DFT results

NbV2Mo (F-43m) by BLYP => atomic volume 15.8 Å³ per atom
Ti2AlSiGe (Imm2) by PET-OMat-S (machine-learned potential) => atomic volume 15.7 Å³ per atom
ordered Ga0.6Al0.4As (R3m) by DFT (r2SCAN) => atomic volume 22.8 Å³ per atom
Ti3Mo4 (R3m) by DFT-PBEsol => atomic volume 15.4 Å³ per atom
Ga2Al2N3As (P3m1) by PET-MAD-S 1.6 (machine-learned potential) => atomic volume 13.2 Å³ per atom
Co3Ga2Ge (Cmmm) by DFT (LDA) => atomic volume 11.3 Å³ per atom
Zr3V2Zn (P4/mmm) by HISS (remark: not the ground state; doubtful: the run may have ended in a false, metastable or unconverged electronic or spin state) => atomic volume 18.7 Å³ per atom
CoPS (Pmn21) by PET-OMat-S (machine-learned potential) => atomic volume 13.6 Å³ per atom